Simulation summary

PBEsol on r2SCAN+rVV10 geometries gives the W/o-Hf0.5Zr0.5O2/W stack in short circuit ((001)-oriented Pca2_1 film, (110)-oriented metal) (8 cation planes thick, ordered alloy, bcc W strained to fit the film, single domain, polarization counted from cubic fluorite, with Si in place of all the outermost cations at its top interface, at the bottom electrode) (remark: the same calculation in r2SCAN+rVV10 missed its lab check; an interface reacted; includes any change in the interface's bonding) an n-type SBH difference between polarization states (away from minus toward the electrode) of -0.45 eV.